Computed values

Calculations on Mg2NiCu (Fm-3m) with SCAN yield a density of states N(E) averaged over approximately EF ± 0.2 eV of 0.409 states/eV per atom and an average Fermi velocity of 7.926 10⁵ m/s.
With PET-OMat-S (machine-learned potential), we obtain for Pd2PtAl2 (C2) (remark: without LO-TO splitting) a highest phonon wavenumber at q = 0 (without LO–TO splitting) of 372 1/cm.
With DFT (PBEsol), we obtain for orthorhombic KNaTa₂O₆ (Amm2, No. 38) (+4.5% biaxial (001) strain at constant perpendicular cell length) a maximum first-shell bond length around potassium of 2.958 Å.
With DFT (PBEsol), we obtain for KSrCO3F (P-6m2) (-3% biaxial strain in the (0001) plane) an εs of 9.1.
Calculations on monoclinic TiSn₃S₆Se₂ (C2, No. 5) ((100)-plane biaxial strain: +0.8%) with r2SCAN meta-GGA yield a maximum first-shell bond length around sulfur of 2.635 Å and an ε⊥ (normal to the (100) plane) of -0.763 %.
With MACE-MPA-0 (machine-learned potential), we obtain for Mg2SnS4 (Cmc21) a Hill-averaged shear modulus GH of 25.54 GPa, a Young's modulus (Voigt–Reuss–Hill average) of 64.79 GPa, a ν (Hill average) of 0.269, a polycrystalline longitudinal elastic wave velocity vl of 4.893 km s⁻¹, a shear sound speed (polycrystalline) of 2.752 km s⁻¹ and a Debye temperature from elastic constants of 331.5 K.
Calculations on Ag2CuAl4 (R3m) (-3% biaxial strain in the (0001) plane) with MACE-MPA-0 (machine-learned potential) yield an E_strained − E_unstrained of 13.97 meV atom⁻¹ and an average in-plane stress (tensile positive) of -5.133 GPa.
Calculations on cubic V₇Ir (Im3̄m, No. 229) with HSE06 hybrid DFT yield a density of states N(E) averaged over approximately EF ± 0.2 eV of 0.948 states/eV per atom.
With RPA@r2SCAN, we obtain for WCrCo (Imma) a ΔEf of 0.07 eV atom⁻¹.
With PET-MAD-S 1.6 (machine-learned potential), we obtain for rhombohedral Ga₃B₄N₆As (R3m, No. 160) a ΔEf of -0.44 eV atom⁻¹.
Calculations on tetragonal MnPd₂Ag (P4/mmm, No. 123) (P = 16 GPa) with DFT (PBEsol) yield a density of states N(E) averaged over approximately EF ± 0.2 eV of 0.320 states/eV per atom, an average Fermi velocity of 5.842 10⁵ m/s, a spin polarisation in the vicinity of the Fermi level of 40.82 % and a largest single-site spin moment (m_max) of 3.872 μB.
With r2SCAN meta-GGA, we obtain for monoclinic Ag₂Au₆GaSb (C2, No. 5) a density of states N(E) averaged over approximately EF ± 0.2 eV of 0.258 states/eV per atom.
With MACE-MPA-0+D3(BJ) (machine-learned potential), we obtain for tetragonal La₂BiAlO₆ (I4/m, No. 87) a volume of 13.6 Å³ per atom.
With LDA (VWN), we obtain for β-BeO a harmonic mean of the directional hole effective masses of 1.190 m_e.
With PET-MAD-S 1.6 (machine-learned potential), we obtain for trigonal Ga₃B₃As₄P₂ (P3m1, No. 156) (remark: without LO-TO splitting) a highest phonon wavenumber at q = 0 (without LO–TO splitting) of 724 1/cm.
Calculations on C6H4S4 (P21/c) (at 4.5 GPa) with DD-RSH-CAM yield a calculated bandgap energy of 2.26 eV.